Calculated properties

r²SCAN gives H_i-H_i in rhombohedral perovskite AlLaO3 (charge +2, Ci symmetry, atom: one of the defect's two H, with 1 O and 2 La as neighbours) a single-atom (Einstein) wavenumber (stiffest axis, with all other atoms held) of 3316 cm-1, a single-atom (Einstein) wavenumber (middle axis, with all other atoms held) of 1132 cm-1 and a single-atom (Einstein) wavenumber (softest axis, with all other atoms held) of 707 cm-1.
r²SCAN predicts that O_N-V_N in 2H-AlN (charge -2, Cs symmetry, atom: the defect's O, with 3 Al as neighbours) has a single-atom (Einstein) wavenumber (stiffest axis, with all other atoms held) of 628 cm-1, a single-atom (Einstein) wavenumber (middle axis, with all other atoms held) of 510 cm-1 and a single-atom (Einstein) wavenumber (softest axis, with all other atoms held) of 319 cm-1.
r²SCAN predicts that S_Si-Sb_Si in diamond cubic Si (space group Fd-3m) (charge +1, C3v symmetry, atom: the defect's S, with 3 Si as neighbours) has a single-atom (Einstein) wavenumber (stiffest axis, with all other atoms held) of 306 cm-1, a single-atom (Einstein) wavenumber (middle axis, with all other atoms held) of 304 cm-1, a single-atom (Einstein) wavenumber (softest axis, with all other atoms held) of 166 cm-1 and a single-atom (Einstein) wavenumber (stiffest axis, with all other atoms held, 64-site cell, one k-point) of 310 cm-1.
r²SCAN gives C_As-Si_B in cubic BAs (charge 0, C3v symmetry, atom: the defect's C, with 3 B and 1 Si as neighbours) a single-atom (Einstein) wavenumber (stiffest axis, with all other atoms held) of 709 cm-1, a single-atom (Einstein) wavenumber (middle axis, with all other atoms held) of 627 cm-1 and a single-atom (Einstein) wavenumber (softest axis, with all other atoms held) of 627 cm-1.